r2SCAN+rVV10 predicts that monoclinic GeAs₂Te₄ (C2/m) has a net magnetic moment μ of 0.00 μB per atom. PBE predicts that orthorhombic CuSbF₈ (Cmme) has a net magnetic moment μ of 0.00 μB per atom. r²SCAN predicts that Li3Sc3Ni2Pb3 (P3m1) has a net magnetic moment μ of 0.00 μB per atom. r²SCAN gives hexagonal MnNi₃H (P6₃/mmc) a net magnetic moment μ of 1.06 μB per atom. r2SCAN+U predicts that tetragonal NaNbO₃ (P4mm) has a net magnetic moment μ of 0.00 μB per atom. r²SCAN gives cubic Li₂MnIn (Fm-3m) a net magnetic moment μ of 1.04 μB per atom. r2SCAN+rVV10 predicts that orthorhombic LiTlTe (Pnma) has a net magnetic moment μ of 0.00 μB per atom. HSE06 predicts that trigonal K₂LiScF₆ (P-3m1) has a net magnetic moment μ of 0.00 μB per atom. PBE predicts that trigonal GdCu₃S₃ (P-31m) has a net magnetic moment μ of 0.00 μB per atom. r²SCAN gives orthorhombic Li₂ZnB₂O₅ (C222₁) a net magnetic moment μ of 0.00 μB per atom. optB86b-vdW gives KSbSe2 (C2/c) a net magnetic moment μ of 0.00 μB per atom. PBE gives orthorhombic KSrSb (Pnma) a net magnetic moment μ of 0.00 μB per atom.